Computed values

We ran r²SCAN on Si at infinite dilution in Zr3Te [#82] (remark: it replaces Te) and found that its heat of solution at saturation is 0.04 eV and its change of volume is -8.1 Å³ per solute atom.
When the (010) facet of CoPSe [#61] (terminated by Se over CoP, from the bulk band edges) is calculated with r²SCAN, the electron affinity is 4.72 eV.
When beryllium on the boron site in BaB2Se4 [#9] (4a (0.08, 0.48, 0.91), allowed μi giving the lowest defect ΔHf) is calculated with r2SCAN+rVV10 with HSE06 band edges (remark: further charges may be stable), the formation energy with Fermi level at valence band top (charge 0) is 0.95 eV and the formation energy with Fermi level at valence band top (charge -1) is 1.62 eV.
When nitrogen on the oxygen site in Zn2SnO4 [#65] (on the 4g position, fractional coordinates 0.25, 0, 0) is calculated with r2SCAN with HSE06 band edges (remark: further charges may be stable), the unpaired electrons (charge 0) is 1 and the unpaired electrons (charge -1) is 0.00.
We ran r²SCAN on Be(i) migration in SiC [#186] (4H, doubly positive) and found that its migration barrier (within the (0 0 1) plane) is 1.93 eV and its upper bound on the migration barrier (in all three dimensions) is 2.57 eV.
We ran r2SCAN with HSE06 band edges on an oxygen vacancy in Tm3B5O12 [#53] (4h site at (0, 0.24, 0.93)) (remark: further charges may be stable; 4f levels left out) and found that its transition level above valence band (+2/0) is 4.26 eV, its transition level below conduction band (+2/0) is 2.91 eV, its transition level above valence band (0/-1) is 6.98 eV and its transition level below conduction band (0/-1) is 0.19 eV.
We ran r2SCAN+rVV10 with HSE06 band edges on antimony on the tellurium site in Nb2SiTe4 [#14] (Wyckoff position 4e (0.44, 0.02, 0.62), at the chemical potential limit most favorable to the defect) and found that its formation energy with Fermi level at valence band top (charge +1) is 1.19 eV, its formation energy with Fermi level at valence band top (charge 0) is 0.74 eV and its formation energy with Fermi level at valence band top (charge -1) is 0.80 eV.
We ran r2SCAN+rVV10 on the (102) facet of beta-V2O5 (terminated by O over V, O, O, O, 2 O, 2 V, 2 O, V and O) and found that its surface energy is 0.43 J/m².
We ran r2SCAN+rVV10 with HSE06 band edges on bromine on the selenium site in beta-GaSe (at the chemical potential limit most favorable to the defect) and found that its formation energy with Fermi level at valence band top (charge +1) is 0.13 eV, its formation energy with Fermi level at valence band top (charge 0) is 1.37 eV and its formation energy with Fermi level at valence band top (charge -1) is 2.69 eV.
We ran r2SCAN+rVV10 on In2NpBr4F2 [#12] and found that its volume is 28.2 Å³ per atom.
When a neutral gallium vacancy in Sr2YGaTe5 [#36] (Ga-rich chemical potentials) is calculated with r2SCAN+rVV10, the formation energy is 2.49 eV.
We ran r2SCAN+rVV10 on a self-trapped electron in Ag2HgI4 [P-42m] (remark: no self-trapped carrier was found) and found that its trapping energy is 0.00 eV.
We ran HSE on Au migration by the interstitial mechanism in AlN [P63mc] (wurtzite, charge +1) and found that its migration barrier (within the (0 0 1) plane) is 1.12 eV.
When the (100) facet of CaV4O10 [#39] (terminated by a half layer of O over VO) is calculated with r²SCAN, the moment within spheres of topmost atoms (V) is 0.15 μB.
We ran r²SCAN on antimony on the germanium site adjacent to arsenic on the germanium site in rutile GeO2 [#136] and found that its lowest energy found relative to the nearest pair (charge +2, 4.41 Å apart) is -0.10 eV.
We ran r²SCAN on Fe at infinite dilution in orthorhombic CoSe2 [#58] (remark: it replaces Co) and found that its heat of solution at saturation is 0.19 eV, its change of volume is -2.7 Å³ per solute atom and its solute moment is 0.1 μB.
We ran HSE on a cation–anion Schottky pair in KH (rock-salt) and found that its formation energy (far apart and fully charged) is 1.77 eV.
We ran r²SCAN on the (211) facet of Ti2Pd2InBi [#122] (terminated by Pd over TiBi and Pd) and found that its work function is 4.08 eV.
When the (100) facet of LaAg2In [#225] (terminated by a half layer of Ag over LaIn) is calculated with r²SCAN, the work function is 3.74 eV.
When the (010) facet of montroydite (HgO) (terminated by HgO over HgO, from the bulk band edges) is calculated with HSE, the electron affinity is 3.92 eV.
We ran r2SCAN with HSE06 band edges on Cl on O's site in cubic Sc2O3 [Ia-3] and found that its transition level above valence band (+1/0) is 4.89 eV, its transition level below conduction band (+1/0) is 0.81 eV, its transition level above valence band (0/-1) is 5.18 eV and its transition level below conduction band (0/-1) is 0.51 eV.
We ran HSE on Mg on Al's site in La4Al2O9 [P21/c] (site 4e at 0.15 0.19 0.62) (remark: further charges may be stable) and found that its transition level above valence band (+1/0) is 0.58 eV, its transition level below conduction band (+1/0) is 5.13 eV, its transition level above valence band (0/-1) is 0.71 eV and its transition level below conduction band (0/-1) is 5.01 eV.
When a germanium vacancy in MgGeN2 [#122] (in equilibrium with the competing phases the host would decompose into) is calculated with r2SCAN with HSE06 band edges, the formation energy with Fermi level at valence band top (charge -3) is 16.69 eV and the formation energy with Fermi level at valence band top (charge -4) is 20.54 eV.
When silicon on the boron site in SrB2S4 [#14] (4e Wyckoff site, (x, y, z) = (0.47, 0.58, 0.57)) is calculated with r2SCAN with HSE06 band edges, the zero phonon line (hole capture at charge -1) is 2.12 eV, the relaxation energy (hole capture at charge -1) is 1.07 eV, the mean phonon energy (hole capture at charge -1) is 36 meV, the classical barrier to nonradiative capture (hole capture at charge -1) is 0.25 eV, the emission peak if radiative (hole capture at charge -1) is 1.04 eV and the emission width at 300 K (hole capture at charge -1) is 0.60 eV.